Task: estimate the r2SCAN result for PdIr2RuLa6 (R3, No. 146).
Answer: g(EF) 0.47 per eV per atom

Task: estimate the r2SCAN result for TiNi2Al3 (P4/mmm).
Answer: formation energy per atom -0.61 eV atom⁻¹